Calculated properties

formula	symmetry	functional	energy of formation [eV per atom]	measured
GaSe6Br3	C2/m	r2SCAN+D4	-0.35	-
Th3ReSi4Cl	P-3m1	r2SCAN+rVV10	-0.84	-
BaSrO2	P63/mmc	DFT (r2SCAN)	-2.86	-
Sc2CI	P63/mmc	DFT (r2SCAN)	-0.90	-
CaScZrN3	P3m1	DFT (r2SCAN)	-1.86	-
Eu3Pt4In2	C2/c	DFT (PBE)	-0.84	-
Li3TiCl6	P2/m	DFT (r2SCAN)	-1.98	-
FeCoSi	P3m1	DFT (r2SCAN)	-0.36	-
Rb3Au2Cl	Cmcm	r2SCAN+rVV10	-0.89	-
Y2Mn3RuGe4	P-4m2	DFT (r2SCAN)	-0.64	-
Co2ZnAl4	C2/m	DFT (r2SCAN)	-0.33	-
Li4CoFe3O8	C2	r2SCAN+U	-1.83	-
RbVBr3	P63/mmc	r2SCAN+rVV10	-1.61	-
Li2WO4	Fd-3m	r2SCANh	-2.38	Li2WO4 (trigonal, R-3): formation enthalpy = -1604 kJ/mol
NaFeS2	I-42d	DFT (r2SCAN)	-0.81	-
Sr2CrUO6	P21/c	DFT (r2SCAN)	-3.23	-